First-principles data

| Formula | Space group | Method | Result |
|---|---|---|---|
| trigonal F₉GaSc₂ | P-3m1, #164 | GLLB-SC | electron effective mass 1.09 electron masses |
| orthorhombic Cr₃W₁₃ | Amm2, #38 | DFT-PBEsol | density of states within about 0.4 eV of the Fermi level 0.604 states/eV per atom |